Computed values

MgZnCd2Te4 in P-4m2 (1 + 1 superlattice) was studied in PET-MAD-S 1.6 (machine-learned potential), where its volume per atom equals 33.0 Å³/atom.